| compound | system | method | remark | result |
|---|---|---|---|---|
| complexation equilibrium [Co(C3H2O4)(H2O)4](aq) + C3H2O4²⁻(aq) ⇌ [Co(C3H2O4)2(H2O)2]²⁻(aq) + 2 H2O | ligand, in any protonation state: malonate | r²SCAN-D4/SMD//B3LYP-D4 with no outer waters | the same calculation in ωB97M-V/SMD missed its lab check; the method's mean absolute error on like measurements is 8.8 log units | binding constant expressed as log10 K at 25 °C 10.6 |
| aqueous equilibrium [Ce(H2O)8]³⁺ + C3H2O4²⁻ ⇌ [Ce(C3H2O4)(H2O)8]⁺ | ligand, in any protonation state: malonate | PBE0-D3(BJ)/SMD//B3LYP-D4 with no outer waters | the same calculation in ωB97M-V/SMD missed its lab check; the method's mean absolute error on like measurements is 8.8 log units | binding constant expressed as log10 K at 25 °C 11.0 |
| the aqueous equilibrium [Zn(H2O)6]²⁺ + CH3O3S⁻ ⇌ [Zn(CH3O3S)(H2O)5]⁺ + H2O | ligand, in any protonation state: methanesulfonate | PBE0-D3(BJ)/SMD//B3LYP-D4 with no outer waters | the same calculation in ωB97M-V/SMD missed its lab check; the method's mean absolute error on like measurements is 8.8 log units | binding constant expressed as log10 K at 25 °C 1.8 |
| the aqueous equilibrium [RuF3(H2O)3] + F⁻ ⇌ [RuF4(H2O)2]⁻ + H2O | - | ωB97M-V/C-PCM//B3LYP-D4 with no outer waters | the same calculation in ωB97M-V/SMD missed its lab check | binding constant expressed as log10 K at 25 °C 14.2 |
| the aqueous equilibrium [CoF(H2O)5]⁺ + F⁻ ⇌ [CoF2(H2O)4] + H2O | - | ωB97M-V/SMD//B3LYP-D4 with no outer waters | this method missed its lab check; the method's mean absolute error on like measurements is 8.1 log units | binding constant expressed as log10 K at 25 °C 10.3; standard Gibbs free energy change for the reaction at 25 °C -58.7 kJ/mol |
| conversion of aqueous [Cu(H2O)6]²⁺ to [Cu(C6H4NO2)(H2O)4]⁺ with uptake of one C6H4NO2⁻ and loss of 2 H2O | ligand, in any protonation state: picolinate | ωB97M-V/SMD//B3LYP-D4 with no outer waters | this method missed its lab check; the method's mean absolute error on like measurements is 8.1 log units | binding constant expressed as log10 K at 25 °C 16.8; standard Gibbs free energy change for the reaction at 25 °C -95.9 kJ/mol |
| the aqueous equilibrium [Cr(H2O)6]³⁺ + CH2N5⁻ ⇌ [Cr(CH3N5)(OH)(H2O)4]²⁺ + H2O | ligand, in any protonation state: 5-aminotetrazolate | ωB97M-V/C-PCM//B3LYP-D4 with no outer waters | the same calculation in ωB97M-V/SMD missed its lab check | binding constant expressed as log10 K at 25 °C 25.3 |
| the aqueous equilibrium [Pb(NO3)(H2O)4]⁺ + NO3⁻ ⇌ [Pb(NO3)2(H2O)2] + 2 H2O | ligand, in any protonation state: nitrate | ωB97M-V/SMD//B3LYP-D4 with no outer waters | this method missed its lab check; the method's mean absolute error on like measurements is 8.1 log units; a structure keeps a stray imaginary mode | binding constant expressed as log10 K at 25 °C 4.8; standard Gibbs free energy change for the reaction at 25 °C -27.5 kJ/mol |